Simulation summary

Compound, Space group, System, Method, Remark, Result
α-cristobalite SiO2(101) slab terminated by 4.9 single Si–OH groups per nm² of surface, -, "etch step (*O)3SiF + HF(g) + H2O(g) → (*O)2SiF2 + *OH + H2O(g) (HF breaking the Si-O back bond, with H2O as the proton's relay; biaxially strained by +2%), periodic slab with a lateral area of 1.70 nm²", HSE06-D3(BJ)//r2SCAN+rVV10, r2SCAN+rVV10 missed its lab check on barriers; a better way to the gas may need less; a higher saddle may lie on the way; a lower path may exist, "overall Ea (max. rise from any state to a later one, incl. desorption) 1.32 eV"
monoclinic ZrO2, P21/c, "(Al_Zr–Cl_O) defect complex, charge -1, spin 1/2, on the O site with 3 Zr at a mean 2.09 Å, about C1 symmetry, nucleus: Zr with 7 O at 2.05 to 2.31 Å, 5.65 Å from the atom with the most spin", DD-PBE0 on HSE06 geometries, -, net unpaired spin inside the atomic Voronoi polyhedron 0.007 electrons
m-HfO2, -, "Ca_Hf center, charge -1, spin 1/2, about C1 symmetry, nucleus: Hf with 7 O at 2.05 to 2.24 Å, 3.84 Å from the atom with the most spin", HSE06, this charge is never the stable one; the isotropic part lacks core polarization, principal component of A(¹⁷⁷Hf) with the smallest absolute value -2.52 MHz; principal component of A(¹⁷⁷Hf) with the second-largest magnitude -2.59 MHz; largest-magnitude principal value of the ¹⁷⁷Hf hyperfine tensor -2.67 MHz
amorphous In-Ga oxide (In:Ga = 1:1), -, "O atom (bonded to 3 In and 1 Ga; 2.80 Å from the defect) at an O vacancy (charge 0; the missing O was bonded to 2 In and 2 Ga; nearest metals Ga at 1.3 Å, In at 1.9 Å, In at 2.2 Å, Ga at 2.6 Å and Ga at 3.6 Å)", r2SCAN, not checked against measurements; a learned potential made the glass; with the core hole its sign may differ, initial-state chemical shift of the O 1s binding energy from its mean in the defect-free film -0.38 eV; defect-induced initial-state shift in the O 1s binding energy of the same atom 0.08 eV
amorphous indium zinc oxide with an atomic In:Zn ratio of 1:2, -, "O atom (neighbours Zn at 1.92 Å (which has 4 O), Zn at 1.95 Å (4 O), Zn at 1.96 Å (4 O), Zn at 2.01 Å (4 O)), undefected host, quenched structure no. 2, broadening width 1 eV, energies corrected to reproduce the experimental peak in ZnO", LAK with a full core hole on r2SCAN geometries, not checked against measurements; a learned potential made the glass, maximum cross-section σ_max of the 1st of 4 O K-edge absorption peaks 1.08 Mb; cross section at the 2nd of 4 maxima in the O K-edge NEXAFS 0.80 Mb; O K-edge absorption cross section at the 3rd of 4 peaks 0.48 Mb; O K-edge absorption cross section at the 4th of 4 peaks 0.39 Mb
Ag substituting for one Al atom in the outermost atomic layer of Al-terminated NiAl(100), -, -, r2SCAN+rVV10 on rescaled rev-vdW-DF2 geometries, the same calculation in rev-vdW-DF2 missed its lab check on pure metals, segregation energy relative to the equivalent site 5.7 Å below the surface (negative if this site is favored) -1.80 eV
[V(C6H5O7)(H2O)3](aq), -, "octahedral, triplet, ligand bound by 1 alcohol O and 2 carboxyl O, protonated at carboxyl O; ligand, in any protonation state: citrate", B3LYP-D4/C-PCM with 12 explicit outer waters, -, mean bond length from V to the ligand's alcohol O 1.893 Å; mean vanadium–carboxyl oxygen bond length 2.010 Å; average V–Ow bond distance 2.081 Å; number of solute–H···OH₂ hydrogen bonds to the outer waters 6; no. of H-bonds accepted from outer H₂O 7
wurtzite AlN, -, "(Hf_Al–V_Al) defect complex, charge -1, spin 1/2, about C1 symmetry, nucleus: Al with 4 N at 1.87 to 1.90 Å, 1.87 Å from the atom with the most spin", HSE06, "the sign means little, as η is near 1", e²qQ/h of ²⁷Al 3.85 MHz; quadrupolar asymmetry parameter ηQ 0.91
Si3H8* → SiH3SiHSiH3* + H* on Co/Si-terminated CoSi(100) with 1.9 Cp/nm² preadsorbed, -, simulation cell of 1.56 nm² in the surface plane, optB88-vdW//rev-vdW-DF2, the same calculation in rev-vdW-DF2 missed its lab check on clean surfaces' barriers; the clean surface's cell may differ in width; the clean surface's value is doubtful, "ΔEa,app (covered − clean), with gas-phase reference states 0.34 eV"
Pt, Fm-3m, "migration of the Ar interstitial, ground state Ar on a Pt site with the Pt atom pushed out, 1 bar Ar, dilute limit, no compound formation", r2SCAN + harmonic transition-state theory, "not checked against measurements; run without spin, though r2SCAN would give the crystal moments; the small cell strains the interstitial, raising its energy; the small cell strains the saddle, raising its energy; the barrier differs much at the rougher settings that chose the path; reaching this path from the most stable site may cost more", log₁₀[Φ/(atoms m⁻¹ s⁻¹)] at 100 °C -138.3; log₁₀[Φ/(atoms m⁻¹ s⁻¹)] at 400 °C -69.8; log₁₀[Φ/(atoms m⁻¹ s⁻¹)] at 800 °C -37.9
reaction Ru(C6H6)(chd)* → Ru(cyclo[CH2CHCHCHCHCH])(C6H6)* + H* on Al-terminated RuAl(100) precovered with 1.9 CH3CH(CH2)CH3 per nm², -, "1.61 nm² cell, chd: 1,3-cyclohexadiene", RPBE//rev-vdW-DF2, "the reactant is unbound in this method, so this means little", barrier height from the adsorbed reactant to the transition state 1.26 eV
V_O near the a-La2O3/a-SiO2 interface, -, "in the amorphous SiO2, 0.3 Å away from interface 1", HISS, one site in one model; the same calculation in HSE06 missed its lab check, thermodynamic transition level ε(+2/0) relative to the valence band maximum of amorphous La2O3 2.94 eV